{"compound": "free-standing (100) slab of polar orthorhombic (Pca21) HfO₂ with 6 cation layers", "system": "polar axis c, 1×2 cell, bare, doped with 1 Zr for Hf per 51 Å² cell, dopants in the outermost cation layer", "method": "r2SCAN+rVV10", "remark": "not checked against measurements; the k-mesh can miss a band edge", "ionisation energy at the face closer to the dopants [eV]": 7.62, "ionization energy at the surface far from the dopants [eV]": 7.67, "E_vac − E_CBM at the surface near the dopants [eV]": 3.42, "electron affinity χ on the far side of the film [eV]": 3.47, "calculated bandgap (counting any surface states) [eV]": 4.20}
{"compound": "unsupported (111) nanosheet comprising 5 cationic layers of c-HfO₂ (Fm-3m)", "system": "with 2 × (O replaced by NH) on each face per 44 Å² cell", "method": "r2SCAN+rVV10", "remark": "not checked against measurements; the film left that phase as it relaxed, and what it became depends on the search; sensitive to the arrangement of H; the k-mesh can miss a band edge", "mean ionization potential (IP) of the top and bottom surfaces [eV]": 5.58, "average electron affinity (EA) of the top and bottom surfaces [eV]": 1.54, "calculated bandgap (counting any surface states) [eV]": 4.04}